DFT results

When AlGaSb$_{2}$ (C2/m) is calculated with HSE06, the calculated smallest valence-to-conduction band gap at the same k-point is 1.017 eV.
When LiIBr2 (No. 166) is calculated with LDA, the C$_{11}$ is 27.54 GPa, the C$_{12}$ is 12.38 GPa, the C$_{13}$ is 16.26 GPa, the C$_{33}$ is 116.2 GPa and the C$_{44}$ is -5.96 GPa.